Task: estimate the DD-RSH-CAM result for Mg2Si2PSbAs2 (No. 5) (-3% (001) biaxial strain).
Answer: theoretical band gap 1.44 eV

Task: estimate the DFT (PBEsol) result for InCu2PSe4 (No. 121) (remark: doubtful: the cell is unstable against strain in DFT).
Answer: c11 67.52 GPa, c12 63.13 GPa, c13 59.86 GPa, c33 80.38 GPa and c44 -85.00 GPa